First-principles data

DFT (r2SCAN) predicts that diffusion of the pair of substitutional Si and a vacancy on Ta sites along the (10-13) twin boundary in WC-type TaN (remark: not checked against measurements; not relaxed in its magnetic state) has a migration barrier along the easiest direction, referenced to bulk of -1.25 eV and a migration barrier in the easiest direction minus the bulk's, plus the segregation energy of -4.62 eV.
RPBE gives diffusion of the Si self-interstitial along the coincidence interface of Si-terminated NiSi2(111) with N-terminated TiN(111) (7:12 supercell match, relative rotation 10.9°, with the strain (-2.8% and -2.8%) applied to TiN) (remark: the same calculation in r2SCAN missed its lab check; an idealized interface; the defect's lowest form includes an antisite, and might come apart) a migration barrier along the easiest direction, referenced to bulk of 0.35 eV and a migration barrier in the easiest direction minus the bulk's, plus the segregation energy of -2.98 eV.